Task: estimate the LDA result for the (10-10) facet of Mn2Ge [#194] (thickness t = 3.6 Å).
Answer: DOS within ~0.2 eV of EF 1.111 states/eV per atom, spin polarization around the Fermi energy -51.62 % and largest atomic spin magnetic moment 3.650 Bohr magnetons

Task: estimate the PBEsol result for the (010) facet of Cu2La2O5 [#55] (thickness t = 20.8 Å).
Answer: DOS within ~0.2 eV of EF 0.316 states/eV per atom